Mn3VON3 (space group R3m), elements: metals / r²SCAN / formation energy E_f of the most favorable swap defect between two different elements 0.93 eV
MoBe₂ (space group Fd-3m), elements: metals / r²SCAN / formation energy E_f of the most favorable swap defect between two different elements 4.61 eV
RbHfAsSe (space group R3m), elements: metals / r²SCAN / formation energy E_f of the most favorable swap defect between two different elements 4.05 eV
rocksaline MgWN₂, elements: metals / r²SCAN / formation energy E_f of the most favorable swap defect between two different elements 6.60 eV
Heusler Co₂TiSi, elements: metals / r²SCAN / formation energy E_f of the most favorable swap defect between two different elements 2.72 eV
YAgPd₆O₈ (space group Pm-3) / r²SCAN / formation energy E_f of the most favorable swap defect between two different elements 0.81 eV
ScNi₃ (space group Cmcm), elements: metals / r²SCAN / formation energy E_f of the most favorable swap defect between two different elements 0.05 eV
Ca₂AuAs (space group P2₁/m), elements: metals / r²SCAN / formation energy E_f of the most favorable swap defect between two different elements 0.89 eV
Fe₂GaB₂ (space group Pmmn) / r²SCAN / formation energy E_f of the most favorable swap defect between two different elements 1.19 eV
ReTeS (space group F-43m), elements: metals / r2SCAN+rVV10 (remark: another defect is cheaper) / formation energy E_f of the most favorable swap defect between two different elements 7.57 eV
BaAg₂SnS₄ (space group I222), elements: metals / r2SCAN+rVV10 / formation energy E_f of the most favorable swap defect between two different elements 1.25 eV
Ca3Pt2 (space group C2/m) / r²SCAN (remark: another defect is cheaper) / formation energy E_f of the most favorable swap defect between two different elements 1.55 eV
BaRh₅Sb₃ (space group Cmcm), elements: metals / r2SCAN+rVV10 / formation energy E_f of the most favorable swap defect between two different elements 2.61 eV
PrMgNi₄ (space group F-43m) / r²SCAN / formation energy E_f of the most favorable swap defect between two different elements 0.85 eV
BNT (NaBiTi₂O₆) (space group Pmc2₁), elements: metals / r²SCAN / formation energy E_f of the most favorable swap defect between two different elements 0.40 eV
ZrCu₄Si₂ (space group P4₂/mnm), elements: metals / r²SCAN / formation energy E_f of the most favorable swap defect between two different elements 1.55 eV